Simulation summary

Ga2In6Te6SeS (P1); PET-MAD-S 1.6 (machine-learned potential); K_0 38 GPa
Ni7Ca3SiGe (R3m); r2SCAN; K_0 106 GPa
LaLi2KI6 (R3); MACE-MPA-0 (machine-learned potential); K_0 13 GPa
Ca2MgHg3O6 (C2/m); PBEsol; K_0 82 GPa
delafossite copper indium oxide (R-3m); MACE-MPA-0 (machine-learned potential); K_0 109 GPa
Cu2Co (P-6m2); PET-OMat-S (machine-learned potential); K_0 158 GPa
Cd2Zn2S3Se (Pmm2); PET-OMat-S (machine-learned potential); K_0 57 GPa
Ga2In5P6As (Cm); MACE-MPA-0 (machine-learned potential); K_0 68 GPa
Ga2CuAgTe2Se2 (C2); SevenNet-0 (machine-learned potential); K_0 45 GPa
Fe4Mn3 (I4/mmm); PET-OMat-S (machine-learned potential); K_0 178 GPa
Zn4MgS3Te2 (R3m); PBEsol; K_0 58 GPa
Cu10MoV (C2/m); MACE-MPA-0 (machine-learned potential); K_0 133 GPa